Simulation summary

[r²SCAN] A-type lanthanum oxide, P at an interstitial site (remark: the guest may have taken a host atom's site; this charge state isn't settled): nearest-neighbour P–La distance, charge state -3 = 2.75 Å